DFT results

Task: estimate the r2SCAN result for ZrRhPdAl in I-4m2.
Answer: resistivity times mean free path along worst axis 57.9 ×10⁻¹⁶ Ω m²

Task: estimate the r2SCAN result for tetragonal W-Mo compound W4Mo5 in I4/mmm.
Answer: shear modulus 142 GPa, Young's modulus 368 GPa, Poisson ratio 0.29, density 14.2 g/cm³, hydrostatic bulk modulus 295 GPa and universal anisotropy index 0.11